Relaxed structures from a DFT study of Sn on Zn's site at the threading edge (a-type) dislocation in ZnO (P63mc)

They can include metastable forms and reference structures, such as a clean host or a free molecule. Learned potentials proposed many of the starting structures, and made any amorphous part.

The defect in the dipole's cell (O340SnZn339), relaxed in r2SCAN:
680
Lattice="27.3351 0 0 1.646 28.0585 -0.0001 0 0 10.4225" pbc="T T T"
Zn 22.9 11.261 0.003
Zn 21.35 14.112 0.009
Zn 24.432 14.138 0.011
Zn 25.85 17.23 0.007
Zn 1.502 17.496 0
Zn 18.657 20.244 0.007
Zn 27.133 20.298 0.016
Zn 2.885 20.454 0.001
Zn 17.669 23.023 0.006
Zn 28.196 23.062 0.01
Zn 22.917 25.51 0.015
Zn 19.515 25.599 0.006
Zn 26.34 25.613 0.007
Zn 22.888 16.872 0.072
Zn 21.541 20.046 0.077
Zn 24.218 20.093 0.072
Zn 21.099 22.809 0.05
Zn 24.76 22.845 0.064
O 12.017 8.917 1.945
O 6.255 9.193 1.94
O 9.186 9.284 1.923
O 4.622 11.931 1.945
O 10.795 12.025 1.938
O 7.688 12.115 1.945
O 19.59 0.187 1.987
O 22.967 0.178 1.987
O 16.196 0.302 1.983
O 26.382 0.277 1.983
O 2.505 0.462 1.981
O 12.765 0.502 1.982
O 5.948 0.642 1.985
O 9.346 0.657 1.985
O 17.916 2.948 1.977
O 21.284 2.89 1.978
O 24.661 2.915 1.977
O 0.74 3.027 1.976
O 14.521 3.088 1.977
O 4.195 3.231 1.981
O 11.085 3.306 1.983
O 7.65 3.455 1.996
O 22.962 5.627 1.971
O 19.633 5.652 1.97
O 26.308 5.682 1.97
O 2.36 5.826 1.97
O 16.298 5.752 1.969
O 12.922 5.925 1.969
O 5.812 6.114 1.982
O 9.46 6.233 1.986
O 21.327 8.441 1.964
O 18.155 8.53 1.962
O 24.514 8.455 1.964
O 27.67 8.581 1.96
O 15.038 8.701 1.958
O 3.397 8.806 1.953
O 19.802 11.336 1.96
O 22.899 11.276 1.964
O 25.986 11.377 1.96
O 16.753 11.531 1.959
O 1.671 11.619 1.956
O 13.746 11.749 1.952
O 21.362 14.137 1.961
O 24.417 14.163 1.963
O 18.35 14.359 1.959
O 27.414 14.432 1.96
O 15.348 14.588 1.956
O 3.063 14.712 1.955
O 12.349 14.809 1.951
O 6.124 14.899 1.954
O 9.258 14.929 1.952
O 22.886 16.946 1.994
O 19.926 17.164 1.954
O 25.84 17.226 1.964
O 16.944 17.426 1.961
O 1.49 17.509 1.964
O 13.92 17.613 1.958
O 4.554 17.687 1.961
O 10.827 17.733 1.958
O 7.686 17.76 1.96
O 21.554 20.037 1.991
O 24.201 20.066 1.993
O 18.657 20.253 1.963
O 27.126 20.299 1.971
O 15.599 20.4 1.961
O 2.885 20.45 1.964
O 6.062 20.536 1.963
O 12.459 20.506 1.962
O 9.267 20.555 1.963
O 21.169 22.77 2.025
O 24.676 22.792 2.029
O 17.687 23.002 1.99
O 28.175 23.033 1.991
O 4.252 23.2 1.976
O 14.296 23.177 1.974
O 7.612 23.277 1.973
O 10.951 23.269 1.972
O 22.918 25.495 2.007
O 19.528 25.572 1.998
O 26.327 25.577 1.998
O 2.461 25.775 1.984
O 16.085 25.778 1.984
O 5.897 25.939 1.98
O 12.674 25.942 1.98
O 9.29 25.996 1.979
Zn 22.91 21.687 2.536
Zn 19.586 2.071 2.598
Zn 22.977 2.062 2.598
Zn 16.186 2.188 2.595
Zn 26.392 2.162 2.596
Zn 2.511 2.348 2.595
Zn 12.755 2.391 2.595
Zn 5.969 2.536 2.597
Zn 9.337 2.552 2.597
Zn 17.942 4.821 2.595
Zn 21.291 4.762 2.597
Zn 24.646 4.787 2.596
Zn 0.696 4.901 2.594
Zn 14.572 4.963 2.591
Zn 4.137 5.102 2.596
Zn 11.139 5.181 2.597
Zn 7.65 5.358 2.6
Zn 19.713 7.513 2.6
Zn 22.924 7.489 2.601
Zn 26.13 7.538 2.6
Zn 16.54 7.604 2.597
Zn 1.945 7.655 2.596
Zn 13.443 7.738 2.592
Zn 4.982 7.843 2.595
Zn 10.451 7.927 2.588
Zn 21.33 10.291 2.604
Zn 24.476 10.305 2.604
Zn 18.21 10.381 2.6
Zn 27.583 10.43 2.599
Zn 15.166 10.554 2.595
Zn 3.268 10.655 2.59
Zn 12.163 10.763 2.583
Zn 6.211 11.026 2.602
Zn 9.221 11.105 2.595
Zn 22.898 13.113 2.606
Zn 19.776 13.175 2.601
Zn 26.013 13.216 2.601
Zn 16.76 13.383 2.595
Zn 1.681 13.47 2.593
Zn 13.761 13.602 2.588
Zn 4.661 13.773 2.598
Zn 7.702 13.949 2.602
Zn 10.765 13.862 2.595
Zn 21.31 15.957 2.609
Zn 24.48 15.984 2.611
Zn 18.331 16.205 2.602
Zn 27.447 16.278 2.605
Zn 15.355 16.443 2.594
Zn 3.091 16.561 2.601
Zn 6.145 16.746 2.602
Zn 12.332 16.658 2.596
Zn 9.249 16.777 2.601
Zn 22.89 18.759 2.624
Zn 20.009 19.004 2.591
Zn 25.764 19.068 2.607
Zn 17.067 19.284 2.597
Zn 1.398 19.366 2.602
Zn 4.501 19.545 2.597
Zn 13.994 19.471 2.592
Zn 7.67 19.619 2.596
Zn 10.85 19.591 2.595
Zn 19.359 22.024 2.58
Zn 26.491 22.086 2.583
Zn 15.946 22.244 2.582
Zn 2.588 22.301 2.587
Zn 5.951 22.401 2.59
Zn 9.28 22.421 2.591
Zn 12.602 22.368 2.588
Zn 21.207 24.663 2.61
Zn 24.637 24.685 2.609
Zn 17.753 24.88 2.597
Zn 28.111 24.911 2.598
Zn 4.219 25.076 2.595
Zn 10.969 25.142 2.595
Zn 14.339 25.052 2.594
Zn 7.607 25.15 2.596
Zn 22.921 27.39 2.604
Zn 19.513 27.468 2.599
Zn 26.341 27.473 2.599
Zn 2.465 27.661 2.596
Zn 16.079 27.665 2.596
Zn 5.913 27.824 2.595
Zn 12.667 27.827 2.596
Zn 9.297 27.878 2.599
Zn 7.752 8.355 2.764
O 10.479 7.923 4.541
O 12.161 10.764 4.55
O 9.206 11.062 4.541
O 19.587 2.085 4.587
O 22.977 2.079 4.586
O 16.186 2.207 4.584
O 26.392 2.187 4.583
O 2.51 2.372 4.584
O 12.754 2.408 4.586
O 5.963 2.541 4.591
O 9.339 2.554 4.591
O 17.945 4.835 4.576
O 21.291 4.777 4.577
O 24.644 4.806 4.577
O 0.693 4.922 4.576
O 14.575 4.977 4.576
O 4.136 5.121 4.583
O 11.132 5.198 4.585
O 7.638 5.321 4.601
O 19.716 7.52 4.567
O 22.924 7.498 4.568
O 26.129 7.547 4.565
O 16.547 7.606 4.562
O 1.946 7.661 4.559
O 13.455 7.736 4.554
O 4.983 7.845 4.552
O 7.777 8.05 4.604
O 21.33 10.292 4.567
O 24.479 10.306 4.567
O 18.207 10.376 4.563
O 27.591 10.425 4.562
O 15.164 10.546 4.561
O 3.278 10.653 4.556
O 6.237 10.97 4.552
O 22.901 13.11 4.567
O 19.771 13.167 4.563
O 26.023 13.208 4.564
O 16.754 13.374 4.563
O 1.692 13.463 4.562
O 13.753 13.593 4.559
O 4.678 13.749 4.558
O 10.752 13.842 4.553
O 7.705 13.924 4.556
O 21.313 15.945 4.569
O 24.482 15.972 4.572
O 18.342 16.199 4.568
O 27.44 16.275 4.573
O 15.353 16.431 4.565
O 3.096 16.546 4.568
O 12.326 16.644 4.563
O 6.149 16.731 4.565
O 9.246 16.763 4.563
O 22.9 18.737 4.6
O 20.019 19.008 4.554
O 25.759 19.076 4.576
O 17.07 19.269 4.571
O 1.398 19.353 4.575
O 4.501 19.534 4.57
O 13.994 19.458 4.567
O 7.669 19.611 4.569
O 10.848 19.582 4.568
O 22.899 21.646 4.64
O 19.351 22.023 4.607
O 26.507 22.09 4.604
O 15.941 22.244 4.583
O 2.594 22.304 4.585
O 5.952 22.405 4.579
O 9.279 22.424 4.577
O 12.6 22.369 4.577
O 21.203 24.658 4.623
O 24.644 24.685 4.619
O 17.752 24.892 4.594
O 28.114 24.93 4.594
O 4.218 25.094 4.585
O 14.339 25.065 4.585
O 7.607 25.164 4.583
O 10.969 25.153 4.582
O 22.922 27.395 4.601
O 19.512 27.481 4.595
O 26.343 27.492 4.594
O 2.465 27.687 4.587
O 16.078 27.684 4.588
O 5.911 27.843 4.587
O 12.667 27.84 4.587
O 9.296 27.891 4.587
Zn 9.4 6.288 5.14
Zn 22.887 16.89 5.119
Zn 21.538 20.058 5.114
Zn 24.221 20.098 5.131
Zn 19.588 0.207 5.208
Zn 22.966 0.201 5.208
Zn 16.192 0.325 5.202
Zn 26.385 0.306 5.202
Zn 2.508 0.49 5.2
Zn 12.761 0.525 5.2
Zn 5.95 0.655 5.201
Zn 9.347 0.668 5.2
Zn 21.283 2.905 5.202
Zn 24.661 2.933 5.199
Zn 0.742 3.05 5.195
Zn 17.913 2.963 5.199
Zn 14.516 3.106 5.193
Zn 4.199 3.251 5.193
Zn 11.079 3.329 5.191
Zn 7.652 3.439 5.196
Zn 22.961 5.631 5.196
Zn 19.63 5.655 5.194
Zn 26.312 5.686 5.189
Zn 2.374 5.831 5.175
Zn 16.289 5.753 5.185
Zn 12.898 5.929 5.165
Zn 5.845 6.131 5.156
Zn 21.325 8.431 5.202
Zn 24.515 8.444 5.202
Zn 18.154 8.517 5.199
Zn 27.673 8.566 5.198
Zn 15.043 8.685 5.194
Zn 3.397 8.796 5.194
Zn 12.036 8.911 5.188
Zn 6.288 9.143 5.208
Zn 9.194 9.248 5.193
Zn 19.792 11.315 5.206
Zn 22.9 11.254 5.21
Zn 25.999 11.354 5.206
Zn 16.745 11.516 5.199
Zn 1.683 11.604 5.198
Zn 13.744 11.736 5.195
Zn 4.643 11.905 5.196
Zn 10.787 12.005 5.192
Zn 7.693 12.096 5.203
Zn 21.349 14.098 5.21
Zn 24.433 14.123 5.211
Zn 18.334 14.343 5.2
Zn 27.434 14.415 5.201
Zn 15.333 14.573 5.198
Zn 3.086 14.693 5.201
Zn 12.336 14.795 5.198
Zn 6.135 14.887 5.204
Zn 9.255 14.919 5.203
Zn 19.914 17.169 5.203
Zn 25.854 17.227 5.208
Zn 16.928 17.414 5.2
Zn 1.509 17.5 5.206
Zn 13.91 17.605 5.204
Zn 4.565 17.682 5.208
Zn 10.823 17.729 5.206
Zn 7.689 17.758 5.207
Zn 18.64 20.249 5.206
Zn 27.155 20.308 5.21
Zn 15.589 20.404 5.203
Zn 2.899 20.46 5.208
Zn 6.066 20.544 5.207
Zn 12.457 20.51 5.206
Zn 9.267 20.561 5.206
Zn 21.121 22.8 5.243
Zn 24.742 22.835 5.242
Zn 17.673 23.024 5.21
Zn 28.194 23.065 5.212
Zn 4.258 23.223 5.206
Zn 14.293 23.194 5.204
Zn 7.613 23.294 5.204
Zn 10.951 23.283 5.203
Zn 22.917 25.512 5.223
Zn 19.514 25.598 5.211
Zn 26.34 25.612 5.21
Zn 2.468 25.808 5.206
Zn 16.08 25.802 5.205
Zn 5.9 25.963 5.203
Zn 9.291 26.014 5.203
Zn 12.673 25.96 5.202
O 9.186 9.285 7.134
O 10.795 12.025 7.149
O 22.887 16.895 7.144
O 21.462 19.946 7.111
O 19.59 0.184 7.199
O 22.967 0.176 7.199
O 16.195 0.302 7.195
O 26.385 0.279 7.193
O 2.507 0.465 7.192
O 12.763 0.504 7.193
O 5.949 0.643 7.196
O 9.345 0.659 7.197
O 17.916 2.947 7.188
O 21.284 2.888 7.189
O 24.66 2.913 7.188
O 0.741 3.028 7.187
O 14.52 3.088 7.188
O 4.196 3.232 7.192
O 11.085 3.307 7.194
O 7.65 3.457 7.207
O 19.633 5.65 7.182
O 22.962 5.623 7.182
O 26.308 5.679 7.181
O 2.361 5.826 7.181
O 16.298 5.751 7.18
O 12.922 5.926 7.18
O 5.813 6.115 7.193
O 9.46 6.234 7.197
O 21.326 8.434 7.175
O 24.515 8.45 7.175
O 18.154 8.526 7.173
O 27.671 8.578 7.171
O 15.038 8.7 7.169
O 3.397 8.807 7.165
O 12.017 8.918 7.156
O 6.255 9.194 7.151
O 19.801 11.325 7.17
O 22.899 11.263 7.173
O 25.987 11.367 7.17
O 16.754 11.53 7.17
O 1.669 11.62 7.167
O 13.747 11.749 7.163
O 4.62 11.933 7.157
O 7.687 12.115 7.156
O 21.364 14.11 7.167
O 24.414 14.14 7.169
O 18.354 14.352 7.169
O 27.405 14.432 7.171
O 15.351 14.589 7.168
O 3.058 14.714 7.167
O 12.35 14.809 7.162
O 6.122 14.899 7.165
O 9.257 14.929 7.164
O 19.94 17.153 7.174
O 25.811 17.23 7.182
O 16.948 17.43 7.171
O 1.48 17.516 7.175
O 13.92 17.614 7.17
O 4.55 17.689 7.172
O 10.827 17.733 7.17
O 7.684 17.76 7.171
O 24.247 20.041 7.15
O 18.614 20.28 7.172
O 27.156 20.327 7.175
O 15.577 20.411 7.169
O 2.901 20.46 7.173
O 6.067 20.539 7.174
O 12.45 20.509 7.172
O 9.266 20.556 7.174
O 21.184 22.758 7.242
O 24.687 22.803 7.234
O 17.682 23.013 7.198
O 28.186 23.047 7.197
O 4.257 23.205 7.187
O 14.292 23.182 7.186
O 7.613 23.279 7.184
O 10.95 23.271 7.183
O 22.92 25.487 7.219
O 19.523 25.572 7.206
O 26.337 25.584 7.204
O 2.467 25.781 7.194
O 16.082 25.782 7.194
O 5.9 25.942 7.191
O 12.672 25.945 7.191
O 9.29 25.998 7.191
Zn 19.585 2.069 7.809
Zn 22.977 2.061 7.809
Zn 16.185 2.189 7.807
Zn 26.394 2.164 7.807
Zn 2.513 2.349 7.807
Zn 12.754 2.392 7.806
Zn 5.97 2.537 7.809
Zn 9.337 2.553 7.809
Zn 17.942 4.82 7.806
Zn 21.29 4.76 7.808
Zn 24.646 4.786 7.808
Zn 0.697 4.901 7.806
Zn 14.572 4.962 7.803
Zn 4.138 5.103 7.808
Zn 11.139 5.182 7.809
Zn 7.65 5.359 7.812
Zn 19.712 7.51 7.812
Zn 22.924 7.485 7.813
Zn 26.132 7.535 7.812
Zn 16.539 7.602 7.809
Zn 1.946 7.654 7.808
Zn 13.443 7.738 7.803
Zn 4.982 7.844 7.806
Zn 10.451 7.928 7.8
Zn 21.329 10.283 7.817
Zn 24.477 10.297 7.817
Zn 18.207 10.376 7.813
Zn 27.586 10.425 7.811
Zn 15.165 10.553 7.806
Zn 3.267 10.656 7.8
Zn 12.163 10.764 7.794
Zn 6.21 11.027 7.813
Zn 9.22 11.106 7.806
Zn 22.899 13.092 7.826
Zn 19.77 13.158 7.814
Zn 26.019 13.2 7.813
Zn 16.759 13.38 7.806
Zn 1.678 13.471 7.804
Zn 13.762 13.603 7.799
Zn 4.657 13.775 7.808
Zn 7.701 13.949 7.813
Zn 10.765 13.862 7.806
Zn 21.272 15.898 7.833
Zn 24.518 15.928 7.836
Zn 18.319 16.194 7.806
Zn 27.447 16.277 7.809
Zn 15.354 16.444 7.804
Zn 3.087 16.564 7.81
Zn 6.143 16.746 7.813
Zn 12.332 16.657 7.807
Zn 9.248 16.776 7.812
Sn 22.879 18.773 7.765
Zn 19.863 18.984 7.819
Zn 25.882 19.066 7.827
Zn 17.023 19.29 7.809
Zn 1.429 19.374 7.815
Zn 4.511 19.547 7.811
Zn 13.979 19.472 7.807
Zn 7.672 19.618 7.809
Zn 10.845 19.59 7.808
Zn 19.339 22.04 7.798
Zn 22.954 21.955 7.822
Zn 26.522 22.11 7.806
Zn 2.595 22.309 7.799
Zn 15.942 22.251 7.793
Zn 5.953 22.403 7.802
Zn 9.28 22.422 7.803
Zn 12.6 22.37 7.8
Zn 21.194 24.68 7.817
Zn 24.656 24.716 7.82
Zn 17.747 24.889 7.812
Zn 28.12 24.922 7.813
Zn 4.223 25.08 7.807
Zn 10.969 25.143 7.807
Zn 14.337 25.056 7.806
Zn 7.608 25.152 7.807
Zn 22.921 27.389 7.815
Zn 19.51 27.47 7.811
Zn 26.346 27.479 7.811
Zn 2.468 27.665 7.808
Zn 16.077 27.668 7.807
Zn 5.914 27.827 7.807
Zn 12.666 27.829 7.807
Zn 9.297 27.879 7.81
Zn 7.751 8.356 7.975
O 22.893 18.716 9.747
O 19.587 2.085 9.798
O 22.977 2.079 9.797
O 16.187 2.207 9.796
O 26.391 2.187 9.795
O 2.509 2.372 9.796
O 12.754 2.408 9.798
O 5.963 2.541 9.803
O 9.339 2.553 9.803
O 17.946 4.836 9.788
O 21.292 4.778 9.789
O 24.644 4.807 9.788
O 0.692 4.923 9.788
O 14.576 4.978 9.787
O 4.136 5.121 9.795
O 11.132 5.198 9.797
O 7.638 5.321 9.812
O 19.717 7.522 9.779
O 22.924 7.501 9.78
O 26.128 7.549 9.777
O 16.549 7.608 9.774
O 1.944 7.663 9.771
O 13.456 7.737 9.766
O 4.983 7.846 9.764
O 10.479 7.923 9.753
O 7.777 8.05 9.815
O 21.331 10.297 9.78
O 24.479 10.312 9.779
O 18.21 10.38 9.776
O 27.588 10.43 9.775
O 15.166 10.547 9.772
O 3.276 10.655 9.767
O 12.161 10.765 9.761
O 6.237 10.971 9.763
O 9.206 11.062 9.753
O 22.9 13.12 9.783
O 19.777 13.178 9.774
O 26.016 13.219 9.775
O 16.758 13.377 9.774
O 1.687 13.466 9.772
O 13.754 13.594 9.769
O 4.676 13.75 9.769
O 10.752 13.843 9.764
O 7.704 13.924 9.767
O 21.34 15.967 9.774
O 24.456 15.995 9.779
O 18.352 16.203 9.771
O 27.428 16.279 9.774
O 15.36 16.432 9.774
O 3.09 16.547 9.777
O 12.329 16.645 9.774
O 6.146 16.732 9.775
O 9.246 16.764 9.774
O 20.068 19.019 9.765
O 25.713 19.084 9.776
O 17.089 19.267 9.78
O 1.378 19.351 9.785
O 4.492 19.534 9.783
O 14.002 19.458 9.781
O 7.667 19.611 9.782
O 10.851 19.582 9.781
O 22.912 21.633 9.838
O 19.345 22.023 9.813
O 26.511 22.088 9.816
O 15.942 22.24 9.793
O 2.592 22.3 9.796
O 5.95 22.403 9.79
O 9.279 22.423 9.788
O 12.6 22.368 9.789
O 21.203 24.658 9.824
O 24.645 24.684 9.825
O 17.753 24.891 9.808
O 28.113 24.928 9.808
O 4.217 25.092 9.798
O 14.34 25.063 9.797
O 7.606 25.163 9.795
O 10.969 25.152 9.794
O 22.922 27.393 9.811
O 19.512 27.481 9.806
O 26.343 27.491 9.805
O 2.465 27.686 9.799
O 16.079 27.683 9.8
O 5.91 27.842 9.798
O 12.667 27.839 9.798
O 9.296 27.891 9.799
Zn 19.589 0.206 10.42
Zn 22.965 0.2 10.42
Zn 16.192 0.325 10.414
Zn 26.385 0.306 10.415
Zn 2.508 0.49 10.412
Zn 12.761 0.525 10.412
Zn 5.949 0.654 10.412
Zn 9.348 0.668 10.412
Zn 21.283 2.906 10.413
Zn 24.66 2.934 10.411
Zn 17.914 2.964 10.41
Zn 0.741 3.05 10.407
Zn 14.516 3.106 10.405
Zn 4.198 3.251 10.405
Zn 11.079 3.329 10.402
Zn 7.652 3.439 10.407
Zn 22.961 5.633 10.407
Zn 19.631 5.656 10.406
Zn 26.312 5.688 10.401
Zn 2.373 5.833 10.387
Zn 16.29 5.754 10.396
Zn 12.899 5.929 10.377
Zn 5.845 6.132 10.367
Zn 9.4 6.288 10.352
Zn 21.326 8.434 10.414
Zn 24.515 8.448 10.414
Zn 18.155 8.52 10.411
Zn 27.672 8.57 10.41
Zn 15.043 8.687 10.405
Zn 3.397 8.797 10.405
Zn 12.036 8.911 10.399
Zn 6.288 9.143 10.419
Zn 9.194 9.248 10.405
Zn 19.794 11.322 10.419
Zn 25.997 11.363 10.42
Zn 16.746 11.518 10.411
Zn 1.683 11.607 10.41
Zn 13.745 11.737 10.406
Zn 4.642 11.906 10.407
Zn 10.787 12.005 10.403
Zn 7.692 12.096 10.414
Zn 18.335 14.348 10.416
Zn 27.433 14.42 10.416
Zn 15.334 14.573 10.41
Zn 3.084 14.694 10.413
Zn 12.336 14.795 10.41
Zn 6.134 14.887 10.416
Zn 9.255 14.919 10.414
Zn 19.919 17.17 10.421
Zn 16.934 17.411 10.418
Zn 13.914 17.603 10.416
Zn 4.56 17.68 10.42
Zn 10.825 17.728 10.418
Zn 7.687 17.757 10.419
Zn 15.601 20.399 10.42
Zn 6.061 20.542 10.419
Zn 12.461 20.508 10.418
Zn 9.267 20.56 10.418
Zn 4.256 23.22 10.418
Zn 14.294 23.192 10.415
Zn 7.613 23.292 10.415
Zn 10.952 23.282 10.414
Zn 2.467 25.807 10.419
Zn 16.08 25.802 10.418
Zn 5.9 25.961 10.415
Zn 9.291 26.013 10.414
Zn 12.673 25.959 10.414
